{"compound": "La2Pt2Au3", "space_group": "C2/m", "method": "r2SCAN", "ε1 at 633 nm": 1.6, "imaginary part of the dielectric function at 633 nm": 14}
{"compound": "HfAg3Zn12", "space_group": "P4/mmm", "method": "r2SCAN", "ε1 at 633 nm": -15, "imaginary part of the dielectric function at 633 nm": 26}
{"compound": "Ti4C3As", "space_group": "P6_3/mmc", "method": "r2SCAN", "ε1 at 633 nm": 2.8, "imaginary part of the dielectric function at 633 nm": 18}
{"compound": "Y4SiCBi", "space_group": "Cmcm", "method": "r2SCAN", "ε1 at 633 nm": 8.4, "imaginary part of the dielectric function at 633 nm": 12}
{"compound": "LaMnO3", "space_group": "R-3c", "method": "r2SCAN+U", "ε1 at 633 nm": -0.14, "imaginary part of the dielectric function at 633 nm": 1.9}
{"compound": "TiPd3In2", "space_group": "Cmmm", "method": "r2SCAN", "ε1 at 633 nm": 2.1, "imaginary part of the dielectric function at 633 nm": 21}
{"compound": "YPTe", "space_group": "Pnma", "method": "r2SCAN", "ε1 at 633 nm": 17, "imaginary part of the dielectric function at 633 nm": 9.7}
{"compound": "Pd7Pt5", "space_group": "C2/m", "method": "r2SCAN", "ε1 at 633 nm": -22, "imaginary part of the dielectric function at 633 nm": 17}
{"compound": "MgCu2-type YbNi2", "method": "r2SCAN", "ε1 at 633 nm": -3.7, "imaginary part of the dielectric function at 633 nm": 21}
{"compound": "Ca8NiAu2", "space_group": "C2/m", "method": "r2SCAN", "ε1 at 633 nm": -9.8, "imaginary part of the dielectric function at 633 nm": 8.7}
{"compound": "RhPdSn4", "space_group": "P4/mmm", "method": "r2SCAN", "ε1 at 633 nm": -0.46, "imaginary part of the dielectric function at 633 nm": 24}
{"compound": "Hg2TeSe", "space_group": "P-4m2", "method": "r2SCAN+rVV10", "ε1 at 633 nm": 9.2, "imaginary part of the dielectric function at 633 nm": 9.6}